Relaxed structures from a DFT study of these cases:
- a Ga dangling bond (backed by three N) with added NH2 near the interface of Al2SiO5 on GaN(0001)
- a Ga dangling bond (backed by three N) near the interface of Al2SiO5 on GaN(0001)

They can include metastable forms and reference structures, such as a clean host or a free molecule. Learned potentials proposed many of the starting structures, and made any amorphous part.

A periodic cell (Al30Ga75H5N76O76Si15, charge +2), relaxed in r2SCAN:
277
Lattice="11.4785 0 0 -0.4415 11.47 0 0.5053 -0.5656 23.5528" pbc="T T T"
N 3.587 0.92 0.036
N 10.292 7.841 0.045
N 7.248 8.605 0.015
N 1.001 10.132 0.047
N 0.461 1.668 0.056
N 2.691 3.954 0.079
N 8.063 5.552 0.067
N 9.388 10.875 0.065
N 4.953 6.272 0.309
Ga 8.469 0.732 0.488
Ga 5.385 1.478 0.496
Ga 10.685 3.014 0.635
Ga 7.56 3.73 0.554
Ga 4.471 4.452 0.641
Ga 1.41 5.289 0.615
Ga 9.883 5.998 0.597
Ga 6.746 6.849 0.637
Ga 3.586 7.573 0.558
Ga 5.872 9.843 0.562
Ga 2.813 10.568 0.61
Ga 2.234 2.181 0.69
Ga 0.584 8.33 0.658
Ga 8.951 9.085 0.706
Ga -0.329 11.383 0.714
N 8.474 0.685 2.471
N 5.399 1.436 2.478
N 7.594 3.738 2.518
N 5.855 9.878 2.524
N 2.29 2.185 2.614
N 10.69 2.979 2.583
N 4.501 4.483 2.602
N 1.426 5.288 2.572
N 9.826 6.034 2.556
N 6.73 6.812 2.6
N 3.617 7.565 2.557
N 0.563 8.327 2.588
N 8.95 9.097 2.623
N 2.761 10.613 2.563
N -0.343 11.373 2.631
Ga 6.723 0.186 3.17
Ga 3.645 0.923 3.202
Ga 0.524 1.695 3.248
Ga 8.915 2.462 3.168
Ga 5.841 3.208 3.177
Ga 2.727 3.983 3.212
Ga 11.14 4.761 3.21
Ga 8.056 5.514 3.185
Ga 4.948 6.284 3.186
Ga 1.87 7.05 3.237
Ga 10.272 7.811 3.227
Ga 7.167 8.604 3.211
Ga 4.09 9.352 3.188
Ga 1.003 10.11 3.239
Ga 9.354 10.896 3.219
N 6.721 0.174 5.131
N 8.923 2.456 5.125
N 5.832 3.219 5.13
N 8.046 5.518 5.139
N 4.947 6.284 5.139
N 4.075 9.344 5.146
N 3.63 0.923 5.157
N 0.537 1.688 5.193
N 2.739 3.98 5.163
N 11.144 4.753 5.155
N 1.871 7.055 5.179
N 10.266 7.822 5.173
N 7.158 8.588 5.157
N 0.988 10.114 5.184
N 9.363 10.884 5.165
Ga 11.571 -0.096 5.83
Ga 8.483 0.683 5.795
Ga 5.389 1.442 5.785
Ga 2.307 2.197 5.819
Ga 10.686 2.969 5.785
Ga 7.599 3.726 5.765
Ga 4.508 4.5 5.777
Ga 1.428 5.265 5.8
Ga 9.818 6.029 5.774
Ga 6.709 6.795 5.772
Ga 3.642 7.562 5.805
Ga 0.553 8.337 5.826
Ga 8.926 9.096 5.796
Ga 5.831 9.861 5.796
Ga 2.752 10.612 5.823
N 8.495 0.677 7.745
N 5.378 1.445 7.729
N 10.695 2.965 7.732
N 7.596 3.719 7.714
N 4.5 4.499 7.725
N 1.437 5.267 7.743
N 9.827 6.021 7.713
N 6.701 6.79 7.72
N 3.642 7.554 7.749
N 8.924 9.086 7.749
N 5.826 9.854 7.748
N 11.562 -0.107 7.794
N 2.303 2.192 7.785
N 0.564 8.348 7.777
N 2.746 10.602 7.784
Ga 8.044 5.519 8.302
Ga 10.268 7.809 8.348
Ga 6.717 0.183 8.35
Ga 3.636 0.906 8.418
Ga 0.519 1.685 8.397
Ga 8.936 2.465 8.376
Ga 5.819 3.233 8.361
Ga 2.751 3.994 8.399
Ga 11.154 4.743 8.353
Ga 4.943 6.267 8.404
Ga 1.884 7.049 8.398
Ga 7.154 8.567 8.371
Ga 4.069 9.319 8.436
Ga 9.348 10.86 8.428
Ga 0.988 10.129 8.473
N 8.057 5.528 10.223
N 6.706 0.207 10.272
N 8.946 2.482 10.334
N 5.809 3.246 10.304
N 11.175 4.736 10.299
N 1.883 7.054 10.332
N 10.282 7.791 10.278
N 7.139 8.548 10.324
N 3.629 0.893 10.388
N 0.497 1.68 10.359
N 2.737 3.996 10.365
N 4.934 6.241 10.357
N 4.069 9.29 10.388
N 9.301 10.842 10.419
N 0.971 10.164 10.482
Ga 9.821 5.999 10.813
Ga 5.395 1.449 10.928
Ga 2.282 2.194 10.888
Ga 7.589 3.779 10.854
Ga 6.706 6.752 10.908
Ga 0.56 8.32 10.935
Ga 5.834 9.871 10.922
Ga 8.43 0.707 10.966
Ga 10.698 2.994 10.986
Ga 4.498 4.488 11.05
Ga 1.431 5.295 10.973
Ga 8.889 9.003 10.969
Ga 11.483 -0.067 11.057
Ga 3.634 7.512 11.106
Ga 2.802 10.572 11.138
O 6.115 10.294 12.622
O 2.234 2.064 12.746
O 7.528 3.84 12.701
O 9.792 5.669 12.669
O 6.877 6.437 12.69
H 9.971 7.771 12.693
O 8.337 1.125 12.816
O 5.448 1.767 12.788
O 0.719 8.241 12.76
N 9.407 8.611 12.788
O 11.068 0.367 12.923
O 11.116 3.154 12.882
O 4.191 4.121 12.91
O 1.199 5.455 12.868
O 3.58 7.063 12.87
H 10.113 9.342 12.873
O 3.269 10.355 12.91
Al 7.084 2.265 13.4
Al 0.62 1.77 13.525
Al 11.135 4.835 13.493
Al 8.2 5.402 13.524
Al 3.863 2.163 13.597
Al 2.29 6.504 13.848
Al 9.474 0.298 13.921
Si 6.499 10.084 14.143
O 8.179 10.21 14.148
Al 6.389 7.024 14.325
Si 0.656 8.693 14.29
Si 2.832 10.738 14.406
Si 4.363 4.661 14.455
O 1.271 10.171 14.488
O 3.43 0.838 14.642
O 8.139 6.934 14.677
O 6.015 8.643 14.665
O 8.878 4.404 14.822
O 5.613 5.544 14.836
Al 8.923 8.549 14.752
O 10.728 8.304 15.032
O 6.411 -0.264 15.14
O 7.136 2.37 15.071
O 4.159 3.155 15.12
O 3.014 5.378 15.09
O 1.509 7.534 15.082
O 0.812 1.7 15.195
O 11.23 5.315 15.239
O 9.753 0.886 15.483
O 3.523 10.246 15.87
Si 9.821 4.795 16.009
Al 11.493 6.949 16.338
O 8.634 9.162 16.37
Al 5.593 -0.361 16.648
Al 1.051 0.84 16.616
Si 6.687 2.429 16.56
Al 3.629 2.388 16.744
O 5.318 1.527 16.863
O 10.135 3.449 16.917
Al 2.717 5.051 16.919
O 9.687 6.161 16.91
O 0.721 10.588 16.945
O 1.753 3.501 16.975
Al 9.507 1.436 17.05
O 6.613 3.904 17.155
O 2.691 0.981 17.316
O 1.401 6.198 17.341
Al 2.65 10.644 17.422
O 3.847 6.664 17.545
O 6.716 6.834 17.525
O 7.783 1.653 17.561
O 3.987 3.911 17.692
O 11.213 8.116 17.654
O 6.556 10.191 17.736
Al 0.244 3.297 17.767
Si 8.163 9.711 17.765
O 11.303 1.442 17.922
Al 8.425 6.78 18.117
Si 0.396 9.463 18.094
O 9.4 -0.28 18.177
O 4.221 10.829 18.221
Si 5.308 6.977 18.266
O 2.043 9.105 18.267
Al 2.347 7.334 18.363
Al 5.542 4.091 18.484
O 8.4 8.461 18.795
O 5.015 8.303 19.144
O 8.783 5.35 19.231
Al 5.453 10.038 19.169
Al 10.719 0.189 19.266
O 11.337 4.147 19.253
O 5.403 5.656 19.326
O 11.258 10.271 19.313
Al 7.52 1.828 19.414
O 9.17 2.592 19.454
O 6.181 2.95 19.658
Si 9.739 4.152 19.662
O 7.159 0.177 20.031
O 2.208 6.922 19.996
O 10.655 0.942 20.921
Al 5.633 5.988 21.043
O 5.392 10.001 21.026
O 1.784 -0.352 21.334
O 1.405 2.564 21.288
O 10.077 3.898 21.305
O 2.373 4.705 21.292
O 9.429 7.269 21.28
O 6.377 7.522 21.305
O 8.073 9.848 21.333
O 7.643 2.174 21.357
O 4.575 2.459 21.419
O 0.26 8.657 21.438
O 2.94 9.026 21.375
Al 9.423 2.206 21.543
Si 6.147 2.954 21.55
Al 0.468 4.232 21.49
O 0.4 6.065 21.456
Si 2.41 6.335 21.476
Si 6.785 10.793 21.46
O 4.094 6.661 21.567
Al 4.608 8.47 21.594
O 6.334 4.571 21.655
Al 7.976 8.132 21.654
Al 0.818 0.99 21.751
Al 3.048 3.164 21.781
Si 10.914 7.323 21.843
Si 1.538 9.605 21.824
H 4.039 0.366 22.568
H 8.562 5.015 22.6
H 9.898 10.239 22.598
N 7.187 -0.341 23.235
N 9.456 1.948 23.432
N 6.288 2.694 23.446
N 2.323 6.521 23.372
N 11.693 4.174 23.473
N 4.642 8.75 23.515

A periodic cell (Al30Ga75H5N76O76Si15, charge +1, net moment 1 μB), relaxed in r2SCAN:
277
Lattice="11.4785 0 0 -0.4415 11.47 0 0.5053 -0.5656 23.5528" pbc="T T T"
N 3.574 0.923 0.022
N 0.98 10.135 0.035
N 0.46 1.664 0.071
N 2.688 3.966 0.077
N 8.064 5.552 0.078
N 10.271 7.846 0.056
N 7.227 8.603 0.052
N 9.369 10.868 0.081
Ga 8.445 0.719 0.503
Ga 5.372 1.491 0.484
Ga 3.623 7.531 0.538
Ga 7.561 3.733 0.553
Ga 4.499 4.515 0.569
Ga 1.406 5.298 0.625
Ga 9.866 6.005 0.608
Ga 6.684 6.823 0.629
Ga 5.837 9.832 0.567
Ga 2.799 10.556 0.594
Ga 2.236 2.196 0.686
Ga 10.68 3.009 0.655
Ga 0.573 8.329 0.654
Ga 8.928 9.078 0.73
Ga -0.345 11.377 0.722
N 8.449 0.684 2.483
N 5.374 1.444 2.467
N 7.578 3.741 2.518
N 4.49 4.496 2.541
N 3.59 7.558 2.533
N 5.824 9.878 2.531
N 2.271 2.191 2.611
N 10.67 2.981 2.6
N 1.404 5.295 2.581
N 9.807 6.04 2.57
N 6.703 6.808 2.587
N 0.536 8.33 2.591
N 8.926 9.096 2.648
N 2.729 10.614 2.556
N -0.369 11.374 2.641
Ga 6.69 0.187 3.163
Ga 3.622 0.923 3.186
Ga 0.507 1.697 3.247
Ga 8.888 2.464 3.17
Ga 5.81 3.226 3.152
Ga 2.729 3.995 3.183
Ga 11.119 4.769 3.219
Ga 8.029 5.525 3.182
Ga 4.922 6.284 3.161
Ga 1.857 7.062 3.234
Ga 10.252 7.813 3.24
Ga 7.133 8.593 3.207
Ga 4.053 9.338 3.169
Ga 0.976 10.108 3.243
Ga 9.326 10.896 3.23
N 6.685 0.183 5.129
N 3.597 0.926 5.149
N 8.892 2.459 5.131
N 5.803 3.228 5.115
N 2.713 3.983 5.145
N 4.914 6.286 5.123
N 4.033 9.348 5.138
N 0.505 1.687 5.198
N 11.107 4.763 5.176
N 8.028 5.527 5.152
N 1.827 7.064 5.192
N 10.232 7.83 5.201
N 7.123 8.595 5.169
N 0.944 10.108 5.203
N 9.327 10.888 5.185
Ga 11.534 -0.094 5.837
Ga 8.443 0.691 5.791
Ga 5.355 1.455 5.763
Ga 2.278 2.204 5.799
Ga 10.655 2.971 5.776
Ga 7.566 3.735 5.751
Ga 4.478 4.505 5.755
Ga 1.405 5.263 5.782
Ga 9.79 6.043 5.8
Ga 6.674 6.794 5.75
Ga 3.611 7.562 5.777
Ga 8.889 9.101 5.801
Ga 5.786 9.872 5.773
Ga 2.714 10.617 5.806
Ga 0.512 8.334 5.857
N 5.332 1.464 7.721
N 10.657 2.969 7.734
N 7.563 3.738 7.713
N 4.465 4.507 7.715
N 1.409 5.258 7.734
N 6.663 6.79 7.708
N 3.604 7.551 7.731
N 5.758 9.877 7.74
N 11.506 -0.106 7.823
N 8.44 0.696 7.758
N 2.26 2.194 7.778
N 9.806 6.062 7.791
N 8.87 9.107 7.793
N 2.683 10.611 7.78
N 0.495 8.338 7.866
Ga 6.657 0.203 8.331
Ga 5.783 3.247 8.338
Ga 11.138 4.738 8.336
Ga 8.006 5.532 8.293
Ga 7.08 8.576 8.318
Ga 3.592 0.915 8.393
Ga 0.483 1.688 8.391
Ga 8.896 2.486 8.357
Ga 2.724 3.987 8.378
Ga 4.908 6.27 8.381
Ga 1.861 7.027 8.373
Ga 10.183 7.861 8.423
Ga 3.994 9.32 8.387
Ga 9.284 10.885 8.443
Ga 0.938 10.14 8.49
N 8.045 5.549 10.231
N 6.952 8.561 10.241
N 6.635 0.232 10.284
N 8.912 2.544 10.334
N 5.781 3.267 10.295
N 11.193 4.682 10.297
N 1.92 6.983 10.309
N 3.595 0.902 10.377
N 0.468 1.653 10.369
N 2.726 3.973 10.357
N 4.927 6.231 10.354
N 3.924 9.274 10.365
N 0.928 10.156 10.538
N 9.201 10.94 10.463
N 10.354 7.713 10.654
Ga 7.539 3.806 10.843
Ga 9.825 5.853 10.825
Ga 5.625 9.911 10.809
Ga 5.339 1.495 10.918
Ga 2.252 2.186 10.88
Ga 6.685 6.762 10.879
Ga 8.356 0.83 10.96
Ga 10.686 2.96 10.992
Ga 4.468 4.491 11.033
Ga 1.435 5.253 10.97
Ga 0.724 8.289 10.952
Ga 11.435 -0.078 11.084
Ga 3.641 7.475 11.111
Ga 2.759 10.614 11.147
Ga 8.231 9.496 11.229
N 9.621 8.301 11.82
H 9.299 7.536 12.426
O 6.598 10.029 12.388
H 10.269 8.782 12.453
O 2.249 2.102 12.749
O 7.546 3.82 12.704
O 9.795 5.619 12.71
O 6.968 6.471 12.677
O 5.462 1.794 12.79
O 1.085 8.141 12.762
O 11.107 0.376 12.946
O 8.336 1.071 12.86
O 11.103 3.14 12.904
O 4.193 4.155 12.921
O 1.213 5.428 12.879
O 3.63 7.043 12.894
O 3.561 10.472 12.855
Al 7.097 2.247 13.422
Al 0.652 1.781 13.531
Al 11.171 4.809 13.511
Al 8.195 5.351 13.511
Al 3.882 2.264 13.595
Al 2.225 6.606 13.802
Al 9.555 0.254 13.928
Si 6.641 10.031 14.028
O 8.346 10.04 13.976
Si 0.709 8.801 14.19
Al 6.453 7.063 14.293
Si 3.024 10.805 14.342
O 10.619 8.861 14.376
O 1.496 10.187 14.359
Si 4.357 4.763 14.452
O 3.508 0.902 14.624
O 8.233 7.111 14.625
O 5.99 8.673 14.557
O 5.663 5.596 14.802
O 8.759 4.502 14.929
O 6.566 -0.286 14.995
Al 9.01 8.645 14.966
O 7.168 2.425 15.08
O 4.166 3.25 15.136
O 3.033 5.505 15.112
O 1.258 7.523 15.098
O 0.825 1.735 15.199
O 11.217 5.262 15.271
O 9.732 0.801 15.511
O 3.686 10.286 15.799
Si 9.795 4.776 16.062
Al 0.168 6.744 16.446
O 8.791 9.397 16.441
Al 5.732 -0.38 16.574
Al 1.14 0.869 16.597
Si 6.735 2.456 16.576
Al 3.731 2.39 16.745
O 5.386 1.501 16.78
O 0.849 10.603 16.802
O 10.155 3.393 16.883
O 1.798 3.533 16.984
Al 2.833 5.04 16.991
O 9.744 6.138 16.979
Al 9.549 1.426 17.068
O 6.647 3.906 17.219
O 2.774 0.992 17.295
O 11.217 8.195 17.31
Al 2.752 10.652 17.347
O 1.514 6.183 17.434
O 7.81 1.609 17.523
O 4.062 3.87 17.747
O 3.936 6.594 17.672
O 6.763 6.79 17.691
O 6.607 10.158 17.695
Al 0.284 3.271 17.753
O 11.378 1.414 17.904
Si 0.465 9.454 17.905
Si 8.223 9.762 17.857
O 2.094 9.069 18.134
O 4.3 10.824 18.154
O 9.403 -0.228 18.302
Al 8.464 6.738 18.25
Al 2.476 7.342 18.447
Si 5.373 6.905 18.488
Al 5.608 4.087 18.605
O 8.485 8.463 18.793
O 11.313 10.216 19.143
O 11.34 4.12 19.209
O 5.015 8.324 19.194
Al 5.495 10.075 19.184
Al 10.818 0.167 19.279
O 8.836 5.302 19.27
Al 7.571 1.714 19.389
O 9.197 2.538 19.398
O 5.432 5.604 19.529
O 6.223 2.801 19.625
Si 9.766 4.08 19.672
O 7.107 0.06 19.946
O 2.068 6.978 20.036
O 10.697 0.903 20.923
O 5.35 10.014 21.056
O 1.735 -0.371 21.294
O 7.685 1.971 21.324
O 1.422 2.567 21.302
O 10.104 3.8 21.298
O 2.327 4.732 21.289
O 9.377 7.295 21.288
O 6.347 7.505 21.341
O 8.041 9.842 21.336
O 4.614 2.629 21.393
O 0.216 8.654 21.439
O 2.92 9.046 21.357
Si 6.248 2.933 21.507
O 6.699 4.478 21.485
Al 5.67 5.879 21.504
O 0.278 6.029 21.458
Si 2.416 6.361 21.482
O 4.052 6.687 21.479
Si 6.754 10.787 21.472
Al 9.446 2.128 21.574
Al 0.459 4.234 21.552
Al 4.599 8.448 21.555
Al 7.925 8.131 21.713
Al 0.843 0.997 21.777
Al 3.052 3.213 21.783
Si 1.508 9.591 21.812
Si 10.863 7.316 21.851
H 4.024 0.352 22.554
H 8.527 4.998 22.61
H 9.88 10.223 22.615
N 7.169 -0.346 23.242
N 6.312 2.687 23.403
N 2.307 6.525 23.359
N 9.459 1.928 23.451
N 11.684 4.17 23.503
N 5.465 5.717 23.521
N 4.617 8.74 23.5

A periodic cell (Al30Ga75H5N76O76Si15, charge +2), relaxed in r2SCAN:
277
Lattice="11.4785 0 0 -0.4415 11.47 0 0.5053 -0.5656 23.5528" pbc="T T T"
N 3.583 0.925 0.035
N 10.288 7.844 0.045
N 7.243 8.609 0.011
N 0.997 10.136 0.045
N 0.458 1.672 0.056
N 2.687 3.958 0.079
N 8.059 5.556 0.068
N 9.383 10.879 0.064
N 4.949 6.277 0.306
Ga 8.465 0.736 0.488
Ga 5.381 1.483 0.498
Ga 10.682 3.018 0.635
Ga 7.556 3.734 0.556
Ga 4.468 4.457 0.642
Ga 1.406 5.293 0.615
Ga 9.879 6.002 0.597
Ga 6.741 6.854 0.636
Ga 3.581 7.576 0.558
Ga 5.868 9.846 0.56
Ga 2.808 10.573 0.609
Ga 2.23 2.186 0.69
Ga 0.581 8.334 0.657
Ga 8.945 9.089 0.704
Ga -0.333 11.387 0.713
N 8.471 0.691 2.471
N 5.396 1.442 2.479
N 7.591 3.743 2.519
N 5.853 9.883 2.523
N 2.288 2.191 2.614
N 10.688 2.984 2.583
N 4.499 4.488 2.603
N 1.423 5.293 2.572
N 9.823 6.039 2.556
N 6.728 6.817 2.6
N 3.614 7.569 2.557
N 0.56 8.332 2.587
N 8.947 9.102 2.622
N 2.758 10.619 2.562
N -0.345 11.379 2.629
Ga 6.721 0.191 3.17
Ga 3.643 0.929 3.201
Ga 0.522 1.701 3.247
Ga 8.912 2.468 3.169
Ga 5.839 3.214 3.179
Ga 2.725 3.989 3.213
Ga 11.138 4.766 3.21
Ga 8.053 5.52 3.185
Ga 4.947 6.289 3.187
Ga 1.868 7.055 3.237
Ga 10.269 7.816 3.225
Ga 7.165 8.609 3.21
Ga 4.088 9.357 3.186
Ga 1 10.116 3.236
Ga 9.351 10.901 3.217
N 6.721 0.181 5.13
N 8.923 2.463 5.126
N 5.832 3.226 5.132
N 8.044 5.525 5.14
N 4.947 6.29 5.14
N 4.075 9.349 5.144
N 3.63 0.931 5.156
N 0.536 1.696 5.191
N 2.738 3.988 5.164
N 11.143 4.76 5.155
N 1.871 7.061 5.179
N 10.265 7.829 5.172
N 7.157 8.593 5.156
N 0.988 10.121 5.181
N 9.363 10.892 5.162
Ga 11.571 -0.088 5.824
Ga 8.483 0.691 5.794
Ga 5.39 1.448 5.785
Ga 2.307 2.204 5.817
Ga 10.685 2.977 5.786
Ga 7.599 3.733 5.768
Ga 4.507 4.507 5.778
Ga 1.427 5.272 5.801
Ga 9.816 6.035 5.772
Ga 6.708 6.801 5.774
Ga 3.642 7.568 5.804
Ga 0.553 8.345 5.822
Ga 8.925 9.104 5.791
Ga 5.831 9.868 5.793
Ga 2.753 10.619 5.817
N 8.497 0.686 7.745
N 5.381 1.453 7.73
N 10.695 2.974 7.734
N 7.597 3.728 7.718
N 4.501 4.508 7.728
N 1.435 5.276 7.745
N 9.824 6.028 7.713
N 6.701 6.797 7.723
N 3.643 7.561 7.749
N 8.924 9.097 7.744
N 5.829 9.862 7.745
N 11.565 -0.096 7.787
N 2.304 2.2 7.784
N 0.565 8.356 7.773
N 2.751 10.61 7.777
Ga 6.72 0.19 8.349
Ga 8.044 5.527 8.309
Ga 10.264 7.817 8.337
Ga 3.638 0.914 8.413
Ga 0.52 1.694 8.396
Ga 8.937 2.474 8.378
Ga 5.82 3.24 8.361
Ga 2.75 4.002 8.397
Ga 11.152 4.754 8.356
Ga 4.943 6.275 8.406
Ga 1.884 7.059 8.395
Ga 7.155 8.575 8.371
Ga 4.072 9.327 8.43
Ga 9.354 10.87 8.42
Ga 0.992 10.141 8.461
N 8.055 5.534 10.234
N 6.713 0.212 10.274
N 8.948 2.491 10.339
N 5.809 3.252 10.305
N 11.171 4.75 10.303
N 1.883 7.068 10.332
N 10.282 7.801 10.264
N 7.152 8.558 10.319
N 3.633 0.901 10.383
N 0.5 1.688 10.357
N 2.735 4.006 10.365
N 4.932 6.249 10.366
N 4.078 9.297 10.382
N 9.318 10.863 10.414
N 0.983 10.179 10.464
Ga 9.818 6.014 10.833
Ga 5.397 1.453 10.92
Ga 2.284 2.201 10.883
Ga 7.588 3.781 10.859
Ga 6.703 6.761 10.903
Ga 0.553 8.341 10.904
Ga 5.845 9.873 10.915
Ga 8.438 0.714 10.966
Ga 10.704 3.003 10.986
Ga 4.495 4.491 11.048
Ga 1.429 5.308 10.966
Ga 8.923 9.043 10.96
Ga 11.499 -0.063 11.066
Ga 3.632 7.526 11.106
Ga 2.809 10.576 11.126
O 6.128 10.273 12.624
O 2.24 2.06 12.741
O 7.502 3.814 12.71
O 9.764 5.596 12.677
O 6.888 6.439 12.709
H 8.339 7.685 12.702
H 9.945 7.799 12.714
O 0.503 8.292 12.719
N 9.102 8.363 12.74
O 8.348 1.103 12.822
O 5.443 1.748 12.786
O 11.085 0.372 12.921
O 11.131 3.148 12.881
O 4.186 4.118 12.91
O 1.191 5.47 12.863
O 3.548 7.091 12.872
O 3.261 10.321 12.9
Al 7.08 2.228 13.402
Al 0.631 1.768 13.525
Al 11.141 4.825 13.489
Al 3.86 2.133 13.595
Al 8.182 5.336 13.553
Al 9.504 0.269 13.913
Al 2.29 6.486 13.859
Si 6.508 10.072 14.145
Si 0.581 8.706 14.247
O 8.192 10.193 14.164
Al 6.383 6.992 14.369
Si 2.818 10.707 14.395
Si 4.351 4.634 14.458
O 1.255 10.155 14.469
O 3.421 0.806 14.628
O 8.127 6.888 14.729
O 6.039 8.624 14.667
O 5.604 5.511 14.844
Al 8.898 8.547 14.782
O 8.841 4.363 14.865
O 1.443 7.529 15.02
O 10.676 8.324 15.023
O 6.408 -0.284 15.143
O 7.119 2.342 15.072
O 4.138 3.131 15.119
O 3.011 5.369 15.096
O 0.815 1.716 15.197
O 11.206 5.304 15.233
O 9.766 0.861 15.483
O 3.511 10.223 15.863
Si 9.809 4.78 16.023
Al 11.474 6.947 16.323
O 8.6 9.132 16.401
Al 5.585 -0.373 16.649
Al 1.042 0.84 16.611
Si 6.684 2.417 16.563
Al 3.626 2.383 16.756
O 5.313 1.517 16.868
O 10.133 3.437 16.929
Al 2.711 5.05 16.929
O 9.684 6.152 16.918
O 0.712 10.587 16.932
Al 9.505 1.422 17.047
O 1.746 3.506 16.997
O 6.61 3.894 17.152
O 2.684 0.976 17.309
O 1.397 6.214 17.318
Al 2.637 10.637 17.409
O 3.84 6.659 17.545
O 6.705 6.833 17.521
O 7.784 1.647 17.562
O 11.194 8.12 17.634
O 3.988 3.91 17.69
O 6.541 10.191 17.748
Al 11.716 3.288 17.783
Si 8.145 9.702 17.79
O 11.297 1.433 17.926
Al 8.416 6.783 18.119
Si 0.383 9.461 18.08
O 9.39 -0.29 18.186
O 4.203 10.821 18.216
Si 5.299 6.975 18.27
O 2.029 9.101 18.256
Al 2.339 7.336 18.358
Al 5.544 4.091 18.484
O 8.377 8.454 18.825
O 5 8.301 19.144
O 8.771 5.35 19.233
Al 5.432 10.037 19.174
Al 10.713 0.182 19.272
O 11.329 4.151 19.262
O 5.399 5.655 19.328
O 11.253 10.265 19.306
Al 7.517 1.827 19.417
O 9.164 2.593 19.462
O 6.178 2.95 19.657
Si 9.729 4.155 19.669
O 7.148 0.18 20.034
O 2.2 6.917 19.988
O 10.65 0.941 20.923
Al 5.628 5.989 21.047
O 5.383 10.001 21.028
O 1.778 -0.351 21.33
O 1.4 2.566 21.286
O 10.069 3.902 21.31
O 2.367 4.707 21.291
O 9.424 7.269 21.282
O 6.369 7.524 21.304
O 8.067 9.854 21.334
O 7.637 2.173 21.36
O 4.571 2.464 21.418
O 0.253 8.661 21.438
O 2.932 9.023 21.371
Al 9.418 2.207 21.544
Al 0.462 4.235 21.489
O 0.396 6.07 21.457
Si 2.402 6.338 21.473
Si 6.777 10.796 21.462
Si 6.143 2.957 21.553
O 4.086 6.663 21.562
Al 7.97 8.136 21.646
Al 4.601 8.469 21.596
O 6.334 4.573 21.652
Al 0.814 0.993 21.751
Al 3.043 3.168 21.782
Si 10.909 7.326 21.845
Si 1.532 9.607 21.823
H 4.037 0.372 22.567
H 8.558 5.019 22.601
H 9.891 10.243 22.597
N 7.181 -0.337 23.235
N 9.451 1.951 23.432
N 6.284 2.699 23.447
N 2.319 6.525 23.37
N 11.689 4.178 23.473
N 4.636 8.753 23.515
